TiBiLa$_{2}$O$_{6}$ (R3) by PBE => conduction-band effective mass 4.63 m_0